Computed values

H interstitial in 2:3:1 (In:Ga:Zn) amorphous In-Ga-Zn oxide by HISS (remark: a learned potential made the glass; not checked against measurements; some of its traps are shallow in r2SCAN, and may ionise in a larger cell) => σ[ε(+1/-1)] over samples, each charge at its lowest-energy site 0.19 eV
α-Al2O3, chlorine-on-oxygen substitution, in its lowest form at each charge by HSE06 (remark: not checked against measurements) => lowest principal elastic dipole moment at charge +1 and EF = Ev (positive sign: defect expands the lattice) 10.7 eV, middle eigenvalue of the elastic dipole tensor, charge state +1, EF at the valence band maximum (positive for lattice expansion) 15.8 eV, largest principal value of the elastic dipole tensor in charge state +1 with the Fermi level at the VBM (positive for lattice expansion) 28.3 eV
β-Si3N4(0001) passivated by 6.0 NH2 and 6.0 NH per nm², etch step (*N)Si(OH)3 + HCOOH(g) → *NH + Si(OCHO)(OH)3(g) (HCOOH breaking the last Si-N back bond; once the site has reacted with 2 H2O), 1.50 nm² cell by ωB97M-V//r²SCAN+rVV10 (remark: r2SCAN+rVV10 missed its lab check on barriers) => E(TS) − E(adsorbed state) 1.59 eV, transition state energy with respect to the separated reactants 0.77 eV, backward barrier from the adsorbed product state 1.92 eV
monoclinic HfO2(-111) hydroxylated to 2.3 bridged and 2.3 terminal OH groups/nm², Si atom (bonded to C and 3 Cl, and to O of the surface) of intact adsorbed Si(nPr)Cl3, coverage 0.76 per nm² by PBEsol ΔSCF on r²SCAN+rVV10 geometries (remark: not checked against measurements; at best metastable, as a reacted form is lower) => core-level Si 2p3/2 binding-energy shift (relative to Si bonded to C and 3 Cl in gaseous Si(nPr)Cl3) -0.97 eV
reaction Ir(chd)* + O* → Ir(cyclo[CH2CHCHCHCHCH])* + OH* on Ir(211), chd: 1,3-cyclohexadiene by RPBE//rev-vdW-DF2 => activation energy relative to the separately adsorbed reactants 1.24 eV
carbon atom occupying an interstitial hole at the Σ3 (112)[1-10] symmetric tilt CSL boundary in CsCl-structure RuAl, most stable site, one solute atom per 0.87 nm² by r²SCAN (remark: the host has moments that may be an artifact) => minimum C-Ru distance from the solute 1.95 angstrom, minimum C-Al distance from the solute 2.02 angstrom, net atomic charge of the C solute (Bader) -1.52 e, volume of the Voronoi polyhedron around the C solute 8.1 Å³
bare TiN (100) substrate, surface Ti atom (bonded to 5 N, and to O of the adsorbate; 0.1 Å below the adsorbate-free surface's top heavy atom; one of 4 alike) beside intact adsorbed Hf(OMe)4, coverage 0.86 per nm² by PBEsol ΔSCF on r²SCAN+rVV10 geometries (remark: its lab check passed, but had no case like this; its calibration, in a metal, may not carry over) => Ti 2p3/2 core-electron binding energy (CEBE) from EF on a scale anchored to one measured line 454.82 eV
LiIrAl2 (Fm-3m) by RPBE + Boltzmann transport with electron-phonon scattering (remark: the same calculation in r2SCAN missed its lab check) => resistivity due to electron-phonon scattering at 295 K 10.4 uOhm cm, carrier mean free path of the electrons at 295 K, as the ρλ product over the electron-phonon resistivity 8.35 nm
orthorhombic GeSe, titanium-on-germanium substitution by r²SCAN+rVV10 with HSE06 band edges (remark: less sure for a partly filled d or f shell; a charge may not be stable; this method missed its lab check) => (2+/+) double donor level above the valence band 0.18 eV, (2+/+) double donor level below the conduction band 1.17 eV, (0/-) acceptor level above the valence band 1.17 eV, (0/-) acceptor level below the conduction band 0.19 eV, (-/2-) double acceptor level above the valence band 1.24 eV, (-/2-) double acceptor level below the conduction band 0.11 eV
aqueous cleavage of the Ge-S bond of Ge(OH)3-SGeH3 (a cluster model of sulfur-passivated germanium) by water, 3 further explicit waters, in pure water, associative path by ωB97M-V/C-PCM//B3LYP-D4 (remark: this method missed its lab check) => free energy of the pre-reaction complex with respect to the isolated reactants at 25 °C 13.3 kJ/mol, free energy of activation from the separated reactants to the first transition state at 25 °C (Ge–O bond formation with 2 hydrogen transfers) 73.9 kJ/mol, free energy ΔG of the reaction intermediate referenced to infinitely separated reactants (adduct, 25 °C) 69.9 kJ/mol, ΔG‡(TS2) with respect to the separated reactants for Ge–S bond scission at 25 °C 93.1 kJ/mol, Gibbs free energy of the product complex relative to the separated reactants at 25 °C 33.3 kJ/mol
single gas-phase pair of neutral K and Y atoms, lowest electronic state found, relative to the separate atoms by scalar-relativistic MP2 (remark: not checked against measurements) => pair interaction energy at an interatomic distance of 0.9 Å 210.1 eV, pair interaction energy at an interatomic distance of 1 Å 139.1 eV, pair interaction energy at an interatomic distance of 1.1 Å 95.91 eV, pair interaction energy at an interatomic distance of 1.2 Å 66.54 eV, pair interaction energy at an interatomic distance of 1.3 Å 46.84 eV, pair interaction energy at an interatomic distance of 1.4 Å 33.51 eV
hydroxylated monoclinic ZrO2 (-111) surface with a bridging OH density of 4.5 nm⁻², reaction O-H* + MoO2Br2 → O-MoO2Br* + HBr, 1.33 nm² cell by r²SCAN+rVV10 (remark: this method missed its lab check on barriers) => ETS relative to the separated reactants -2.08 eV
O at an asymmetric GB (misorientation angle 22°, planes (10 -9 -1 7)/(5 -11 6 7)) in Ru (hcp), lowest arrangement found, 3.37 solute atoms per nm² by r²SCAN (remark: a lower structure may exist) => nearest-neighbour O–Ru spacing (minimum) 1.93 angstrom, avg. Bader charge (O solutes) -0.96 e, mean Voronoi volume V_Vor per O impurity atom 11.9 Å³
bare W(110) slab, reaction HfCl4 → HfCl3* + Cl* at a full inhibitor layer of CF3COOH (bound by CF3COOH → C2OF3* + O* + ½ H2; 3.4 per nm²), less one molecule per cell,, 1.48 nm² cell by r²SCAN+rVV10 (remark: an unconfirmed saddle) => reacting Hf-Cl distance at the transition state 2.75 angstrom, reacting Hf-W distance at the transition state 3.14 angstrom, reacting Cl-W distance at the transition state 2.98 angstrom
I-loss step HfNI(a) → HfN(a) + I(a) on the Hf/N-terminated HfN(100) slab by harmonic transition-state theory on RPBE//rev-vdW-DF2 (remark: the program warned about an electronic state; the saddle has no imaginary mode on a rigid slab; the saddle is mainly another motion than the bond's breaking) => decadic logarithm of the forward rate coefficient in s⁻¹ at 200 °C 7.3, decadic logarithm of the forward rate coefficient in s⁻¹ at 300 °C 8.2, decadic logarithm of the forward rate coefficient in s⁻¹ at 400 °C 8.8, base-10 logarithm of the per-site reverse rate constant in s⁻¹ at 300 °C and unit coverages 9.9
amorphous InGaZnO_x (In/Ga/Zn molar ratio 4/1/1), O atom (bonded to 2 In and 2 Ga; 3.64 Å from the defect) at an O vacancy (charge +2; the missing O was bonded to 3 In and 1 Zn; nearest metals In at 2.4 Å, In at 2.4 Å, In at 2.5 Å, Zn at 2.5 Å and Zn at 3.2 Å) by r²SCAN (remark: not checked against measurements; a learned potential made the glass; without the cell's charged background, about 0.2 eV higher per unit of positive charge; with the core hole its sign may differ) => initial-state ΔBE(O 1s) vs. the O mean in the defect-free film 0.75 eV, initial-state O 1s core-level binding energy shift relative to the same atom in the defect-free structure 0.23 eV